DFT results

According to TASK, oxygen vacancy near the GeO2/Ge(001) interface (a-GeO2 side, 2.7 Å from interface 1, site with 2 Ge nearest neighbors) (remark: one site in one model; shallow levels aren't counted; includes a wider rearrangement of the stack; its rebonding leaves an atom further out short of a bond) has a thermodynamically stable charge state with the Fermi level at the Ge valence band maximum of 0.00 e and a stable charge state with the Fermi level at the conduction band minimum of Ge of -2 e.

At the HSE06 hybrid DFT level, H_i in the interfacial region of SiO2 on Ge(001) (depth of 1.0 Å in amorphous SiO2 from interface 2, 1 O neighbor(s) in charge state +1, 1 O neighbor(s) in charge state -1) (remark: one site in one model; shallow levels aren't counted; includes a wider rearrangement of the stack; the H stays a proton, with its electrons on the stack's own atoms) shows a thermodynamically stable charge state with the Fermi level at the Ge valence band maximum of 1 e and a stable charge state with the Fermi level at the conduction band minimum of Ge of -1 e.

At the TASK level, a Ge vacancy near the interface of pseudomorphic Ge on Si(001) (8.0 Å deep on the Ge side of interface 1, 4 Ge bonds at the site) (remark: one site in one model; shallow levels aren't counted) shows a thermodynamically stable charge state with the Fermi level at the Ge valence band maximum of -1 e and a stable charge state with the Fermi level at the conduction band minimum of Ge of -2 e.

According to HSE06 hybrid DFT, a near-interfacial V_Ge center in a HfO2-on-Ge(001) stack (in Ge, d = 4.7 Å from interface 1 (top Ge(001) face/HfO2), site CN = 4 (Ge)) (remark: one site in one model; shallow levels aren't counted) has a thermodynamically stable charge state with the Fermi level at the Ge valence band maximum of 0.00 e and a stable charge state with the Fermi level at the conduction band minimum of Ge of -2 e.